CuInHfSeS2 (space group Cmcm) / r²SCAN / 4p orbital population per Se atom (occupied states) 4.7 / occupied Se 4p band center relative to the valence band maximum -3.55 eV / 3p orbital population per S atom (occupied states) 4.7 / occupied S 3p band center relative to the valence band maximum -3.61 eV
CaTiIr2Ge (space group I-4m2) / r²SCAN / 3d orbital population per Ti atom (occupied states) 2.8 / occupied Ti 3d band center relative to the Fermi level -2.55 eV / 5d orbital population per Ir atom (occupied states) 8.2 / occupied Ir 5d band center relative to the Fermi level -3.12 eV / 4s orbital population per Ge atom (occupied states) 1.5 / occupied Ge 4s band center relative to the Fermi level -9.56 eV
MnFe5 (space group Cmmm) / r²SCAN / 3d orbital population per Mn atom (occupied states) 5.8 / occupied Mn 3d band center relative to the Fermi level -1.98 eV / 3d orbital population per Fe atom (occupied states) 6.7 / occupied Fe 3d band center relative to the Fermi level -2.37 eV
La3Zn4In7 (space group C2/m) / r²SCAN / 5s orbital population per In atom (occupied states) 1.2 / occupied In 5s band center relative to the Fermi level -5.71 eV / 5p orbital population per In atom (occupied states) 2.4 / occupied In 5p band center relative to the Fermi level -2.78 eV
LaBO3 (space group Cmcm) / r²SCAN / 2p orbital population per O atom (occupied states) 4.8 / occupied O 2p band center relative to the valence band maximum -2.22 eV
Sc2Pt2In (space group Immm) / r²SCAN / 5p orbital population per In atom (occupied states) 2.6 / occupied In 5p band center relative to the Fermi level -3.13 eV
Mn2CoInC (space group P4/mmm) / r²SCAN / 3d orbital population per Mn atom (occupied states) 5.6 / occupied Mn 3d band center relative to the Fermi level -3.06 eV / 3d orbital population per Co atom (occupied states) 7.7 / occupied Co 3d band center relative to the Fermi level -2.38 eV / 5s orbital population per In atom (occupied states) 1.3 / occupied In 5s band center relative to the Fermi level -7.12 eV
Ca2Ag3AlGe4 (space group P-4m2) / r²SCAN / 4p orbital population per Ge atom (occupied states) 3.3 / occupied Ge 4p band center relative to the Fermi level -3.02 eV
K2ZnSi4O10 (space group P212121) / r²SCAN / 2p orbital population per O atom (occupied states) 5.2 / occupied O 2p band center relative to the valence band maximum -2.76 eV
BaYFe2O5 (space group Pmma) / r2SCAN+U / 2p orbital population per O atom (occupied states) 5.1 / occupied O 2p band center relative to the valence band maximum -3.69 eV
ZnTe6O13 (space group R-3) / r²SCAN / 2p orbital population per O atom (occupied states) 5.0 / occupied O 2p band center relative to the valence band maximum -2.91 eV
C6H16Cl4N2O4Pd (space group P-1) / r2SCAN+rVV10 / 2p orbital population per N atom (occupied states) 3.9 / occupied N 2p band center relative to the valence band maximum -8.09 eV / 1s orbital population per H atom (occupied states) 0.6 / occupied H 1s band center relative to the valence band maximum -6.31 eV / 4d orbital population per Pd atom (occupied states) 8.8 / occupied Pd 4d band center relative to the valence band maximum -1.29 eV
CrRh (space group C2/m) / r²SCAN / 3d orbital population per Cr atom (occupied states) 4.9 / occupied Cr 3d band center relative to the Fermi level -2.07 eV / 4d orbital population per Rh atom (occupied states) 8.3 / occupied Rh 4d band center relative to the Fermi level -3.11 eV
Cu3In2(PO4)4 (space group P21/c) / r2SCAN+U / 3d orbital population per Cu atom (occupied states) 9.2 / occupied Cu 3d band center relative to the valence band maximum -3.26 eV / 5s orbital population per In atom (occupied states) 0.5 / occupied In 5s band center relative to the valence band maximum -6.61 eV / 5p orbital population per In atom (occupied states) 0.7 / occupied In 5p band center relative to the valence band maximum -5.07 eV
MgNi6Ga6 (space group Immm) / r²SCAN / 3d orbital population per Ni atom (occupied states) 8.9 / occupied Ni 3d band center relative to the Fermi level -2.12 eV / 4s orbital population per Ga atom (occupied states) 1.2 / occupied Ga 4s band center relative to the Fermi level -6.81 eV / 4p orbital population per Ga atom (occupied states) 2.4 / occupied Ga 4p band center relative to the Fermi level -4.05 eV
BaPd2GaSn (space group P4/nmm) / r²SCAN / 4p orbital population per Ga atom (occupied states) 2.1 / occupied Ga 4p band center relative to the Fermi level -2.65 eV / 5s orbital population per Sn atom (occupied states) 1.5 / occupied Sn 5s band center relative to the Fermi level -7.44 eV / 5p orbital population per Sn atom (occupied states) 3.0 / occupied Sn 5p band center relative to the Fermi level -2.57 eV
C4H14B5NO11 (space group P-1) / r2SCAN+rVV10 / 2p orbital population per O atom (occupied states) 4.9 / occupied O 2p band center relative to the valence band maximum -3.62 eV / 2p orbital population per N atom (occupied states) 3.6 / occupied N 2p band center relative to the valence band maximum -6.86 eV
Mg2Pd5Au (space group Pbam) / r²SCAN / 4d orbital population per Pd atom (occupied states) 9.5 / occupied Pd 4d band center relative to the Fermi level -2.44 eV / 5d orbital population per Au atom (occupied states) 9.8 / occupied Au 5d band center relative to the Fermi level -4.45 eV
CuZnP (space group C2) / r²SCAN / 3d orbital population per Cu atom (occupied states) 9.8 / occupied Cu 3d band center relative to the Fermi level -3.46 eV / 3d orbital population per Zn atom (occupied states) 10 / occupied Zn 3d band center relative to the Fermi level -8.13 eV / 3p orbital population per P atom (occupied states) 4.6 / occupied P 3p band center relative to the Fermi level -4.33 eV
MnSn2SbS5 (space group Cmc21) / r2SCAN+rVV10 / 3d orbital population per Mn atom (occupied states) 5.3 / occupied Mn 3d band center relative to the Fermi level -3.08 eV / 5s orbital population per Sn atom (occupied states) 1.8 / occupied Sn 5s band center relative to the Fermi level -5.61 eV / 5p orbital population per Sn atom (occupied states) 1.8 / 5s orbital population per Sb atom (occupied states) 1.9
YInMo2O8 (space group P-3m1) / r2SCAN+U / 4d orbital population per Mo atom (occupied states) 3.4 / occupied Mo 4d band center relative to the valence band maximum -4.38 eV / 2p orbital population per O atom (occupied states) 4.8 / occupied O 2p band center relative to the valence band maximum -2.72 eV
ZnC4N2H4I2 (space group P21/m) / r2SCAN+rVV10 / 3d orbital population per Zn atom (occupied states) 10 / occupied Zn 3d band center relative to the valence band maximum -5.78 eV / 2p orbital population per C atom (occupied states) 2.4 / occupied C 2p band center relative to the valence band maximum -5.75 eV / 2p orbital population per N atom (occupied states) 3.2 / occupied N 2p band center relative to the valence band maximum -5.27 eV
Ca2YSc (space group P4mm) / r²SCAN / 4d orbital population per Y atom (occupied states) 2.3 / occupied Y 4d band center relative to the Fermi level -0.77 eV / 3d orbital population per Sc atom (occupied states) 1.8 / occupied Sc 3d band center relative to the Fermi level -0.64 eV
Mo12NiSi3 (space group Pmmm) / r²SCAN / 4d orbital population per Mo atom (occupied states) 5.3 / occupied Mo 4d band center relative to the Fermi level -2.99 eV / 3d orbital population per Ni atom (occupied states) 8.7 / occupied Ni 3d band center relative to the Fermi level -2.08 eV / 3p orbital population per Si atom (occupied states) 2.8 / occupied Si 3p band center relative to the Fermi level -4.35 eV
TlPu2O6 (space group P312) / r2SCAN+U / 5f orbital population per Pu atom (occupied states) 4.7 / occupied Pu 5f band center relative to the valence band maximum -1.84 eV / 2p orbital population per O atom (occupied states) 4.6 / occupied O 2p band center relative to the valence band maximum -2.84 eV
Sn4GeSe6 (space group Cc) / r2SCAN+rVV10 / 5s orbital population per Sn atom (occupied states) 1.9 / occupied Sn 5s band center relative to the valence band maximum -5.92 eV / 5p orbital population per Sn atom (occupied states) 1.8 / 4s orbital population per Ge atom (occupied states) 1.3 / occupied Ge 4s band center relative to the valence band maximum -10.33 eV / 4p orbital population per Ge atom (occupied states) 2.3
Co4Ni15Zn (space group P4/mmm) / r²SCAN / 3d orbital population per Co atom (occupied states) 7.7 / occupied Co 3d band center relative to the Fermi level -2.88 eV / 3d orbital population per Ni atom (occupied states) 8.8 / occupied Ni 3d band center relative to the Fermi level -2.39 eV / 3d orbital population per Zn atom (occupied states) 10 / occupied Zn 3d band center relative to the Fermi level -7.42 eV
PrZnGa (space group P63/mmc) / r²SCAN / 4p orbital population per Ga atom (occupied states) 2.8 / occupied Ga 4p band center relative to the Fermi level -1.71 eV
MnCoRhGa (space group F-43m) / r²SCAN / 3d orbital population per Mn atom (occupied states) 5.6 / occupied Mn 3d band center relative to the Fermi level -2.60 eV / 3d orbital population per Co atom (occupied states) 7.9 / occupied Co 3d band center relative to the Fermi level -1.85 eV / 4d orbital population per Rh atom (occupied states) 8.4 / occupied Rh 4d band center relative to the Fermi level -2.96 eV
Na3HgF6 (space group R3) / r²SCAN / 5d orbital population per Hg atom (occupied states) 9.6 / occupied Hg 5d band center relative to the Fermi level -4.96 eV / 2p orbital population per F atom (occupied states) 5.7 / occupied F 2p band center relative to the Fermi level -2.25 eV
Sc2Ni21B6 (space group Fm-3m) / r²SCAN / 3d orbital population per Sc atom (occupied states) 2.0 / occupied Sc 3d band center relative to the Fermi level -2.68 eV / 3d orbital population per Ni atom (occupied states) 8.8 / occupied Ni 3d band center relative to the Fermi level -2.15 eV / 2p orbital population per B atom (occupied states) 2.8 / occupied B 2p band center relative to the Fermi level -4.80 eV
La2Ir3AuAs4 (space group P-4m2) / r²SCAN / 5d orbital population per Au atom (occupied states) 9.4 / occupied Au 5d band center relative to the Fermi level -5.34 eV / 4s orbital population per As atom (occupied states) 1.6 / occupied As 4s band center relative to the Fermi level -12.06 eV / 4p orbital population per As atom (occupied states) 3.5 / occupied As 4p band center relative to the Fermi level -4.56 eV